First-principles data

Within transition-state theory on CCSD(T)//PBE0-D3(BJ), the gas-phase reaction B(NEtMe)3 + NH3 → B(NH2)(NEtMe)2 + HNEtMe (remark: not checked against measurements; the barrier from the reactants' complex may be much higher) is found to have a log10(k′/s⁻¹), with k′ the pseudo-first-order rate constant at 100 Pa co-reactant and 200 °C of -11.4, a log10(k′/s⁻¹), with k′ the pseudo-first-order rate constant at 100 Pa co-reactant and 300 °C of -9.0 and a log10(k′/s⁻¹), with k′ the pseudo-first-order rate constant at 100 Pa co-reactant and 400 °C of -7.3.
Within ωB97M-V//r2SCAN+rVV10, the reaction Co(NH3)* + NH3(g) → Co(NH3)2* at a top Co atom (originally bonded to 5 Cl) on CoCl2(10-14) (1.49 nm² cell) (remark: not checked against measurements) is found to have a reaction energy of the ligand uptake step of -0.74 eV.